monoclinic gallium sesquioxide, O monovacancy paired with a Sn dopant on a Ga site, on the 6-fold O-coordinated Ga site (mean Ga–O 2.00 Å) and the 4-fold Ga-coordinated O site (mean O–Ga 2.01 Å), magnetic moment 1 μB in the +2 charge state and 0 μB in the +1 state, metastable configuration for charges +2 and +1 by DD-r2SCAN (remark: one charge is never the lowest (negative U); the pair isn't bound at some charges; the host also self-traps holes; such values missed their lab check) → vertical emission energy if radiative (hole capture at charge +1) 1.89 eV, vertical photoionization energy (hole release from charge +2) 4.53 eV
aqueous cleavage of the Si-Cl bond of Si(OSiH3)3-Cl (a cluster model of SiO2 with leftover Cl) by F⁻, 3 additional explicit water molecules, 1 M etchant, associative mechanism by ωB97M-V/SMD//B3LYP-D4 (remark: this method missed its lab check; the change with temperature is unreliable) → Gibbs energy barrier at 80 °C (largest rise from the reactants or any minimum reached first) 48.8 kJ/mol, log10 of the Eyring rate per bond in s⁻¹ (80 °C, 1 mol/L of etchant) 5.7
SiF adsorbed on Si-terminated tetragonal WSi2(112) precovered with 12.9 O per nm², 1.24 nm² cell by rev-vdW-DF2 (remark: this method missed its lab check on clean surfaces; the surface itself rearranges; the layer rearranges into a higher form than its reference, and a lower one may exist; may include a further rebuilding of the surface) → formation energy (against HF(g), SiH4(g) and H2(g)) -0.25 eV, change in adsorption energy from the clean surface (positive if weaker) 1.04 eV
the reaction SiHCH2CHCH2* → CH2CHCH2* + SiH* on Co/Si-terminated CoSi2(110) by optB88-vdW//rev-vdW-DF2 (remark: not checked against measurements; the surface itself rearranges) → reaction energy (each species adsorbed separately) 0.26 eV